Computed values

We ran r2SCAN+U on Sr₆Ca₂Co₅Fe₃O₂₄ (P1, triclinic) and found that its average QTAIM atomic volume of Sr is 14.9 Å3, its average QTAIM atomic volume of Ca is 11.7 Å3, its average QTAIM atomic volume of Co is 6.9 Å3, its average QTAIM atomic volume of Fe is 6.6 Å3 and its average QTAIM atomic volume of O is 11.8 Å3.
We ran r2SCAN+rVV10 on Rb3Tl3PbCl8 (R-3m) and found that its average Bader charge of Rb is 0.86 e, its average Bader charge of Tl is 0.74 e, its average Bader charge of Pb is 1.31 e and its average Bader charge of Cl is -0.76 e.
When the W-Ir-Ga compound WIr₃Ga₂ (P4/mmm, tetragonal) is calculated with r2SCAN, the intraband plasma frequency is 5.64 eV, the vF,rms is 7.00 ×10⁵ m/s, the product of resistivity and mean free path is 11.8 ×10⁻¹⁶ Ω m², the plasma frequency along the direction where it is lowest is 5.31 eV, the plasma frequency along the direction where it is highest is 5.80 eV and the best-axis ρλ is 11.0 ×10⁻¹⁶ Ω m².
When the Cr-Mn-Rh-Ga compound CrMnRhGa (F4̄3m, cubic) is calculated with r2SCAN, the average Bader charge of Cr is 0.55 e, the average Bader charge of Mn is 0.52 e, the average Bader charge of Rh is -1.11 e and the average Bader charge of Ga is 0.04 e.
We ran r2SCAN on CsTl2AlF6 (R-3m) and found that its ΔEf is -3.0 eV/atom.
When the cesium potassium gold antimonide Cs₃KAu₂Sb₂ (Pm, monoclinic) is calculated with r2SCAN+rVV10, the average QTAIM atomic volume of Cs is 39.8 Å3, the average QTAIM atomic volume of K is 25.3 Å3, the average QTAIM atomic volume of Au is 34.8 Å3 and the average QTAIM atomic volume of Sb is 49.0 Å3.
When YPSe3S (P-1) is calculated with r2SCAN+rVV10, the average QTAIM atomic volume of Y is 15.2 Å3, the average QTAIM atomic volume of P is 13.6 Å3, the average QTAIM atomic volume of Se is 33.8 Å3 and the average QTAIM atomic volume of S is 29.0 Å3.
When alpha-LaS₂ (P2₁/c, monoclinic) is calculated with r2SCAN, the principal EFG component Vzz at the La site is -6.68 ×10²¹ V/m², the La-site field-gradient asymmetry parameter is 0.90, the magnitude of e²qQ/h at the La site is 33.3 MHz and the highest-frequency La NQR line is 6.51 MHz.